Computed values

Within rev-vdW-DF2, the band of the Ge-H stretch of GeH bonded to three Si (one mode per cell) at the reacting site before the step BH3(g) + H* → BH2* + H2(g) (at a surface Ge atom next to Si) on hydrogen-terminated Si(001) 2×1 surface (2.4 nm² cell) (remark: not checked against measurements) is found to have an infrared band strength per cell for out-of-plane polarisation of 25 km/mol.